Simulation summary

AgHF2 [#166], (11-20) facet, 9.3 Å thick film by PBEsol => surface energy per unit area 0.20 J/m2
CaMgTe2 [P3m1], (11-20) surface, 11.8 Å film by PET-OMAD-S (machine-learned potential) => surface energy per unit area 0.28 J/m2
half-Heusler FeVSb, (110) facet, 10.1 Å thick film by PBEsol (remark: doubtful) => surface energy per unit area 2.17 J/m2
AgBiS2 [R-3m], (11-20) surface, 6.0 Å film by PET-OMat-S (machine-learned potential) => surface energy per unit area 0.56 J/m2
ordered AlAs0.5Sb0.5 [#160], (11-20) facet, 8.4 Å thick film by SCAN (remark: doubtful: it includes the strain energy of another functional's geometry) => surface energy per unit area 0.69 J/m2
B2NP [#160], (11-20) facet, 13.0 Å thick film by LDA (remark: doubtful: it includes the strain energy of another functional's geometry) => surface energy per unit area 0.72 J/m2
ordered TiSi0.5Ge0.5 [#12], (010) facet, 7.3 Å thick film by PBEsol => surface energy per unit area 1.81 J/m2
MnP-type NiSi, (100) facet, 7.8 Å thick film by LDA (remark: doubtful: it includes the strain energy of another functional's geometry) => surface energy per unit area 2.58 J/m2
wolframite-type WMgO4, (010) facet, 11.5 Å thick film by MACE-MPA-0 (machine-learned potential) => surface energy per unit area 0.62 J/m2
ordered CuIn0.5Al0.5O2 [#164], (10-10) facet, 8.0 Å thick film by MACE-MPA-0+D3(BJ) (machine-learned potential) => surface energy per unit area 0.85 J/m2
PbSi5 [P3m1], (11-20) surface, 4.0 Å film by PET-OMAD-S (machine-learned potential) => surface energy per unit area 0.86 J/m2
monoclinic CoGe, (100) facet, 11.3 Å thick film by PBEsol (remark: doubtful: it includes the strain energy of another functional's geometry) => surface energy per unit area 2.00 J/m2
TiSi [#65], (100) facet, 14.5 Å thick film by PET-MAD-S 1.6 (machine-learned potential) => surface energy per unit area 1.73 J/m2
CrSi [#194], (11-20) facet, 6.2 Å thick film by PBE (remark: doubtful) => surface energy per unit area 0.48 J/m2
Sn6CuAu5 [#12], (100) facet, 19.8 Å thick film by PBEsol => surface energy per unit area 0.80 J/m2
In2GaPAs2 [Cm], (010) surface, 4.2 Å film by RPBE (remark: doubtful: it includes the strain energy of another functional's geometry) => surface energy per unit area 0.31 J/m2